Computed values

Task: estimate the HSE06 hybrid DFT result for hydrogen interstitial (H_i) in amorphous In-Ga oxide with In:Ga = 1:1 (sample of 32 electron-trapping sites, Fermi energy at the conduction band edge) (remark: a learned potential made the glass).
Answer: share of sites whose stable charge is +1 100 %

Task: estimate the RPBE//r2SCAN+rVV10 result for the etch step F2(g) → F (on a further Si) + F (on a further Si), with the surface's Si-Si parted (the first reaction of F2 near the Si-Si dimer bond of (*O)2(*SiH)SiH; O inserted in two of its back bonds) on Si(100) 2×1 with both atoms of every dimer bearing one H (1.18 nm² supercell) (remark: not checked against measurements).
Answer: reaction energy (from the separated reactants to the product) -6.05 eV